Computed values

PET-OMAD-S (machine-learned potential) gives a neutral copper vacancy (V(Cu)) (site 2 of 3) in InCu3Ga4O8 (space group Pmm2, #25) (32 atoms per supercell, pure elements as reference) an E_form of 0.3 eV. DFT-r2SCAN predicts that a neutral copper vacancy (V(Cu)) (site 2 of 2) in Cu3AlS4 (space group I-42m, #121) (40 atoms per supercell, pure elements as reference) has an E_form of 1.9 eV. DFT-HSE06 predicts that a neutral Li interstitial in Pb6SSe4Te (space group P1) (36-atom cell, from the pure elements) (remark: doubtful: it includes the strain energy of another functional's geometry) has an E_form of -0.4 eV. PET-OMAD-S (machine-learned potential) gives a neutral titanium-on-tantalum antisite defect (Ti(Ta)) in HfTi2TaN4 (space group Pmm2, #25) (32 atoms per supercell, pure elements as reference) an E_form of -1.0 eV. DFT-r2SCAN gives the neutral platinum self-interstitial (Pt(i)) in La3Pt2NiZn3 (space group P-62m, #189) (27 atoms per supercell, pure elements as reference) an E_form of -0.5 eV. r2SCAN+rVV10 gives a neutral Se vacancy (site 1 of 6) in W3ReS2Se6 (space group Pm) (24-atom cell, from the pure elements) (remark: doubtful: the cells may differ in a second way, such as a distortion that only some of them made, so their differences needn't come from the stated change) an E_form of 3.0 eV. r2SCAN+rVV10+SOC gives a neutral Sn vacancy (site 1 of 3) in La2Ni3IrSn4 (space group P-4m2) (30-atom cell, from the pure elements) (remark: doubtful: it includes the strain energy of another functional's geometry) an E_form of 2.7 eV. rev-vdW-DF2 predicts that a neutral molybdenum vacancy (V(Mo)) (site 1 of 2) in NbMo3Se8 (space group P-6m2, #187) (36 atoms per supercell, pure elements as reference) has an E_form of 5.3 eV. DFT-HSE06 gives the neutral hydrogen interstitial (H(i)) in Mg2Cd2S3Se (space group Cmmm, #65) (32 atoms per supercell, pure elements as reference) (remark: doubtful: it includes the strain energy of another functional's geometry) an E_form of 1.5 eV. DFT-PBEsol gives the neutral hydrogen interstitial (H(i)) in SrPtO3 (space group Cmcm, #63) (30 atoms per supercell, pure elements as reference) an E_form of 0.5 eV. SCAN+rVV10 predicts that a neutral Al-on-Ag antisite (next to 5 Ag and 7 Al) in Ag3Al5 (space group P2/m) (32-atom cell, Ag-rich) (remark: doubtful: it includes the strain energy of another functional's geometry) has an E_form of 0.5 eV. DFT-PBEsol gives a neutral Y-on-Pd antisite in YPdGa2 (space group Cmcm) (32-atom cell, from the pure elements) an E_form of 2.9 eV. DFT-PBEsol predicts that a neutral tellurium vacancy (V(Te)) (site 2 of 2) in Ge4SeTe3 (space group Cm, #8) (24 atoms per supercell, pure elements as reference) has an E_form of 2.1 eV. DFT-r2SCAN predicts that a neutral indium-on-scandium antisite defect (In(Sc)) (site 1 of 2) in Y3Sc2In2N7 (space group R3m, #160) (42 atoms per supercell, pure elements as reference) has an E_form of 4.4 eV. PET-OMAD-S (machine-learned potential) gives a neutral tantalum vacancy (V(Ta)) in TaRuPtPd (space group Pmmm, #47) (32 atoms per supercell, pure elements as reference) an E_form of 3.7 eV. SevenNet-0+D3(BJ) (machine-learned potential) predicts that a neutral nitrogen vacancy (V(N)) (site 7 of 8) in YInAl6N8 (space group Pm, #6) (32 atoms per supercell, pure elements as reference) has an E_form of 5.1 eV. HSE06+D3(BJ) predicts that a neutral selenium vacancy (V(Se)) (site 5 of 9) in Hf4TaSSe9 (space group P1, #1) (30 atoms per supercell, pure elements as reference) (remark: doubtful: it includes the strain energy of another functional's geometry) has an E_form of 3.4 eV. DFT-r2SCAN predicts that a neutral oxygen vacancy (V(O)) in fluorite PuO2 (in the oxygen-rich limit, using a cell of 24 atoms) (remark: doubtful: it includes the strain energy of another functional's geometry) has an E_form of 3.3 eV. mBEEF gives a neutral cadmium vacancy (V(Cd)) (site 2 of 3) in Cd3Ga2GeO8 (space group Cm, #8) (28 atoms per supercell, pure elements as reference) (remark: doubtful: it includes the strain energy of another functional's geometry) an E_form of 3.6 eV. DFT-r2SCAN gives a neutral palladium-on-niobium antisite defect (Pd(Nb)) (next to 9 Nb and 5 Pd) in Nb5Pd2 (space group I4/mmm, #139) (in the niobium-rich limit, using a cell of 35 atoms) an E_form of 1.0 eV. r2SCAN+D4 gives a neutral Te interstitial in BeZnTe2 (space group P3m1) (36-atom cell, from the pure elements) an E_form of 2.9 eV. BLYP predicts that a neutral aluminum-on-cobalt antisite defect (Al(Co)) in CoAl5 (space group I4/mcm, #140) (in the cobalt-rich limit, using a cell of 24 atoms) (remark: doubtful: it includes the strain energy of another functional's geometry) has an E_form of 3.8 eV. DFT-PBEsol gives a neutral sulfur-on-tin antisite defect (S(Sn)) in a sheet of NbSn2S6 (27 atoms per supercell, pure elements as reference) an E_form of 2.4 eV. PET-OMat-S (machine-learned potential) gives a neutral Ti vacancy in TiFeNiAl (space group F-43m) (32-atom cell, from the pure elements) an E_form of 2.8 eV.